Calculated properties

formula; symmetry; case; method; remark; result
clean Ru(0001) slab versus a β-Si3N4(0001) slab with mixed termination (6.0 OH + 6.0 NH per nm²); -; initial uptake of bis(ethylcyclopentadienyl)ruthenium with no inhibitor, precursor supplied at 10 Pa; transition-state theory on r²SCAN+rVV10 (no better than guessing on published processes); "this method missed its lab check on sticking probabilities; first steps on ideal surfaces, not a film's selectivity; the slab has a lower form; this approach missed its lab check on selectivity; uptake on Ru(0001) may be too high"; "log10 of the uptake rate on Ru(0001) over that on hydroxylated Si3N4 (150 °C) 23.1; log10 of the uptake rate on Ru(0001) over that on hydroxylated Si3N4 (250 °C) 18.5; log10 of the uptake rate on Ru(0001) over that on hydroxylated Si3N4 (350 °C) 15.3"
reaction H2* + Cl* → HCl* + H* on Si-terminated NiSi2(111); -; -; harmonic transition-state theory on RPBE//rev-vdW-DF2; -; "log10 of the forward rate constant in s⁻¹ (200 °C, per site at unit coverages) -3.9; log10 of the forward rate constant in s⁻¹ (300 °C, per site at unit coverages) -1.6; log10 of the forward rate constant in s⁻¹ (400 °C, per site at unit coverages) 0.0; log10 of the backward rate constant in s⁻¹ (300 °C, per site at unit coverages) 7.5"
dissociative electron capture by gaseous ZrH2F to give ZrHF⁻ and atomic hydrogen; -; -; PBE0-D3(BJ)//ωB97X-D3(BJ); not checked against measurements; thermochemical threshold energy at 0 K 2.26 eV
wurtzite InN; P63mc; Si on In's site; DD-RSH-CAM; "a further charge may be stable; this method missed its lab check"; "highest stable charge 1 e; lowest stable charge 0.00 e"
one Au adatom on freestanding perfect 1H-WSe2 monolayer with the in-plane lattice expanded by 2% biaxially; -; saddle-point geometry for through-sheet diffusion; r²SCAN+rVV10; -; deformation energy of the sheet 5.03 eV
a 5-atom Mo cluster on bare cubic TaN(100), distorted; -; lowest flat-lying form; PBEsol; a soft, vacancy-free slab, unlike the real crystal; "shortest Mo-Mo distance within the cluster 2.40 Å; shortest distance to a surface N atom 1.98 Å; net Bader charge on the cluster 0.41 e; net Hirshfeld spin moment on the cluster 0.0 μB; adhesion energy against the free cluster frozen in this shape (positive if bound) 15.36 eV"
Si–N bond-breaking reaction between HF2⁻ and a cluster mimicking silicon nitride (Si(OH)F2-NHSiH3) under aqueous conditions; -; 3 additional explicit water molecules, 1 M etchant, associative mechanism; ωB97M-V/C-PCM//B3LYP-D4; this method missed its lab check; "Gibbs energy of the reactant complex relative to the separated reactants (25 °C) 12.3 kJ/mol; Gibbs energy of the first transition state relative to the separated reactants (Si-F forms, 25 °C) 21.3 kJ/mol; Gibbs energy of the first intermediate relative to the separated reactants (adduct, 25 °C) -2.4 kJ/mol; Gibbs energy of the second transition state relative to the separated reactants (H transfer, 25 °C) 9.4 kJ/mol; Gibbs energy of the second intermediate relative to the separated reactants (adduct, 25 °C) -6.0 kJ/mol; Gibbs energy of the product complex relative to the separated reactants (25 °C) -49.8 kJ/mol"
clean, 2×1-reconstructed (001) face of silicon; -; band of the scissor of SiH2 bonded to C and Ge (one mode per cell) at the reacting site after the step SiH3CH3(g) → SiH2CH3* + H* (at neighbouring atoms of two dimers in one row (bare Si and bare Ge)), supercell cross-section 2.4 nm²; rev-vdW-DF2; "not checked against measurements; the product may have lower forms"; infrared intensity (per cell, field normal to the surface) 18 km/mol
(010) YF3 surface; -; ligand transfer F* + Al(CH3)3 → CH3* + AlF(CH3)2, which hands CH3 to a top Y atom (originally bonded to 8 F), 1.66 nm^2 surface supercell; r²SCAN+rVV10; "this method missed its lab check on barriers; a higher saddle may lie on the way; a lower path may exist; the saddle may be that of another motion"; "activation barrier (from the adsorbed state) 1.21 eV; transition-state energy (relative to the separated reactants) -0.04 eV; reverse barrier (from the adsorbed products) 1.10 eV; overall barrier (largest rise from any state to a later one, desorption included) 2.04 eV"
gaseous Co(CO)(N2); -; name: carbonyl(dinitrogen)cobalt; ωB97M-V//ωB97X-D3(BJ); not checked against measurements; adiabatic ionization energy 6.50 eV
amorphous In-Ga-Zn-O (In:Ga:Zn = 1:1:2); -; Zn atom (bonded to 4 O at 1.97 to 2.16 Å), quenched, defect-free, sample ID 2; LAK on r²SCAN geometries; "such values missed their lab check; a learned potential made the glass"; quadrupole coupling C_Q of ⁶⁷Zn 20.0 MHz
a (001) superlattice of anatase TiO2 and SiO2; -; 3 and 1 cation planes in turn, stress-free, space group C2, the ideal anatase cell's axes a ≤ b, single domain at 0 K and fixed strain; LDA; the same calculation in r2SCAN+rVV10 missed its lab check; "permittivity between fields of ±1 MV/cm (normal to the layers) 14.2; polarization induced by 1 MV/cm (normal to the layers) 1.17 μC/cm²; energy density stored at 1 MV/cm (normal to the layers) 0.58 J/cm³"